{"formula": "single Ru adatom on Mo(110) with 0.25 ML Zr substituted into the top layer", "xc": "r²SCAN+rVV10", "remark": "the added element's arrangement is assumed", "nearest-neighbor Mo distance at the lowest-energy site [Å]": 2.41, "adatom height at the lowest-energy site, relative to the outermost atom of the clean surface [Å]": 1.47, "Bader charge at the preferred adsorption site [e]": -0.79, "absolute Hirshfeld spin moment of the adatom at its most stable site [μB]": 0.00}